ωB97M-V//ωB97X-D3(BJ) run on gas-phase dissociative ionization e⁻ + Rh(acac)2 → Rh(acac)⁺ + acac + 2 e⁻, acac: acetylacetonato (remark: not checked against measurements) finished: thermochemical threshold at 0 K = 10.92 eV
B2GP-PLYP-D3(BJ)//ωB97X-D3(BJ) run on gas-phase dissociative ionization e⁻ + Bi(vinyl) → Bi⁺ + C2H3 + 2 e⁻ (remark: not checked against measurements; an atom's spin-orbit lowering may be too small) finished: thermochemical threshold at 0 K = 9.39 eV
r²SCAN-D4//ωB97X-D3(BJ) run on gas-phase dissociative ionization e⁻ + GeMe3(OiPr) → GeMe2(OiPr)⁺ + CH3 + 2 e⁻ (remark: not checked against measurements) finished: thermochemical threshold at 0 K = 9.35 eV
B2GP-PLYP-D3(BJ)//ωB97X-D3(BJ) run on reaction RhH(PF3)4(g) + e⁻ → RhH(PF3)3⁺(g) + PF3(g) + 2e⁻ (remark: not checked against measurements) finished: thermochemical threshold at 0 K = 10.17 eV
B2GP-PLYP-D3(BJ)//ωB97X-D3(BJ) run on gas-phase dissociative ionization e⁻ + RuMeF2 → RuMeF + F⁺ + 2 e⁻ (remark: not checked against measurements) finished: thermochemical threshold at 0 K = 22.05 eV
r²SCAN-D4//ωB97X-D3(BJ) run on the gas-phase dissociative electron attachment e⁻ + AlHEt2 → AlHEt⁻ + C2H5 (remark: not checked against measurements) finished: thermochemical threshold at 0 K = 2.09 eV
PBE0-D3(BJ)//ωB97X-D3(BJ) run on gas-phase dissociative ionization e⁻ + Nb(NtBu)(NEt2)2 → Nb(NtBu)(NEt2)⁺ (rearranged) + NEt2 + 2 e⁻ (remark: not checked against measurements) finished: thermochemical threshold at 0 K = 9.06 eV
r²SCAN-D4//ωB97X-D3(BJ) run on the gas-phase dissociative ionization e⁻ + GeHMeCl → GeMeCl⁺ + H + 2 e⁻ (remark: not checked against measurements) finished: thermochemical threshold at 0 K = 10.59 eV
r²SCAN-D4//ωB97X-D3(BJ) run on gas-phase dissociative electron attachment e⁻ + InMe2(OMe) → InMe2 + OCH3⁻ (remark: not checked against measurements) finished: thermochemical threshold at 0 K = 1.77 eV
PBE0-D3(BJ)//ωB97X-D3(BJ) run on the gas-phase dissociative ionization e⁻ + OsOF2 → OsF2⁺ + O + 2 e⁻ (remark: not checked against measurements) finished: thermochemical threshold at 0 K = 15.23 eV
B2GP-PLYP-D3(BJ)//ωB97X-D3(BJ) run on the gas-phase dissociative ionization e⁻ + Pt(CO)2(CNMe) → Pt(CO)2 + CNMe⁺ + 2 e⁻, CNMe: methyl isocyanide (remark: not checked against measurements) finished: thermochemical threshold at 0 K = 12.53 eV
B2GP-PLYP-D3(BJ)//ωB97X-D3(BJ) run on Al⁻ + S channel of DEA to gaseous AlS (remark: not checked against measurements) finished: thermochemical threshold at 0 K = 3.83 eV
r²SCAN-D4//ωB97X-D3(BJ) run on gas-phase dissociative electron attachment e⁻ + FeCpCl(CO)2 → FeCl(CO)2⁻ + Cp (remark: not checked against measurements; the double hybrid and the other functionals disagree) finished: thermochemical threshold at 0 K = 0.54 eV
PBE0-D3(BJ)//ωB97X-D3(BJ) run on the gas-phase dissociative ionization e⁻ + ZnCl2(PMe3) → ZnCl(PMe3)⁺ + Cl + 2 e⁻ (remark: not checked against measurements) finished: thermochemical threshold at 0 K = 9.90 eV
ωB97M-V//ωB97X-D3(BJ) run on gas-phase dissociative ionization e⁻ + Si(iPr)Cl3 → SiCl3 + iPr⁺ + 2 e⁻ (remark: not checked against measurements) finished: thermochemical threshold at 0 K = 11.03 eV
PBE0-D3(BJ)//ωB97X-D3(BJ) run on the gas-phase dissociative electron attachment e⁻ + SbCl2(NCO) → SbCl(NCO)⁻ + Cl (remark: not checked against measurements) finished: thermochemical threshold at 0 K = 1.49 eV
ωB97M-V//ωB97X-D3(BJ) run on gas-phase dissociative electron attachment e⁻ + EtC≡CEt → CH3CHCCCH2CH3⁻ + H, parent molecule: 3-hexyne (remark: not checked against measurements) finished: thermochemical threshold at 0 K = 3.09 eV
r²SCAN-D4//ωB97X-D3(BJ) run on gas-phase dissociative electron attachment e⁻ + SnH2(NMe2) → SnH(NMe2) + H⁻ (remark: not checked against measurements) finished: thermochemical threshold at 0 K = 0.91 eV
r²SCAN-D4//ωB97X-D3(BJ) run on the gas-phase ion-pair formation e⁻ + GaMe3(PH3) → GaMe2(PH3)⁺ + CH3⁻ + e⁻ (remark: not checked against measurements) finished: thermochemical threshold at 0 K = 8.38 eV
r²SCAN-D4//ωB97X-D3(BJ) run on gas-phase dissociative electron attachment e⁻ + VCp → V⁻ + Cp (remark: not checked against measurements) finished: thermochemical threshold at 0 K = 3.10 eV
ωB97M-V//ωB97X-D3(BJ) run on gas-phase dissociative ionization e⁻ + CoMe(CO) → CoMe⁺ + CO + 2 e⁻ (remark: not checked against measurements) finished: thermochemical threshold at 0 K = 8.82 eV
B2GP-PLYP-D3(BJ)//ωB97X-D3(BJ) run on the gas-phase ion-pair formation e⁻ + Sn(OH)3 → Sn(OH)2⁺ + OH⁻ + e⁻ (remark: not checked against measurements) finished: thermochemical threshold at 0 K = 9.46 eV
CCSD(T)//ωB97X-D3(BJ) run on gas-phase dissociative ionization e⁻ + GaMe2(nPr) → GaMe2⁺ + nPr + 2 e⁻ (remark: not checked against measurements) finished: thermochemical threshold at 0 K = 9.09 eV
CCSD(T)//ωB97X-D3(BJ) run on gas-phase EI fragmentation CoCl2Br + e⁻ → [CoClBr]⁺ + Cl + 2e⁻ (remark: not checked against measurements; some of this molecule's thresholds have a large triples correction) finished: thermochemical threshold at 0 K = 12.39 eV
r²SCAN-D4//ωB97X-D3(BJ) run on gas-phase dissociative ionization e⁻ + AlF3(SMe2) → AlF3 + Me2S⁺ + 2 e⁻ (remark: not checked against measurements) finished: thermochemical threshold at 0 K = 9.74 eV
r²SCAN-D4//ωB97X-D3(BJ) run on gas-phase DEA reaction RuI(CO) + e⁻ → Ru(CO) + I⁻ (remark: not checked against measurements; a ground state's spin is unsure) finished: thermochemical threshold at 0 K = -0.53 eV
PBE0-D3(BJ)//ωB97X-D3(BJ) run on gas-phase dissociative electron attachment e⁻ + AlMe(NHMe) → Al(NHMe) + CH3⁻ (remark: not checked against measurements) finished: thermochemical threshold at 0 K = 1.86 eV
PBE0-D3(BJ)//ωB97X-D3(BJ) run on gas-phase ion-pair dissociation e⁻ + CoHCl2 → CoHCl⁺ (rearranged) + Cl⁻ + e⁻ (remark: not checked against measurements) finished: thermochemical threshold at 0 K = 7.82 eV
PBE0-D3(BJ)//ωB97X-D3(BJ) run on gas-phase DEA reaction GaH(OH)2 + e⁻ → Ga(OH)2 + H⁻ (remark: not checked against measurements) finished: thermochemical threshold at 0 K = 2.64 eV
CCSD(T)//ωB97X-D3(BJ) run on the gas-phase dissociative ionization e⁻ + SiH3(nBu) → SiH3 + nBu⁺ (rearranged) + 2 e⁻ (remark: not checked against measurements) finished: thermochemical threshold at 0 K = 10.74 eV
r²SCAN-D4//ωB97X-D3(BJ) run on the gas-phase dissociative ionization e⁻ + Y(NH2)2 → Y(NH2)⁺ + NH2 + 2 e⁻ (remark: not checked against measurements) finished: thermochemical threshold at 0 K = 9.55 eV
PBE0-D3(BJ)//ωB97X-D3(BJ) run on gas-phase ion-pair formation e⁻ + VO(OMe)2 → VO(OMe)⁻ + OCH3⁺ (rearranged) + e⁻ (remark: not checked against measurements) finished: thermochemical threshold at 0 K = 10.11 eV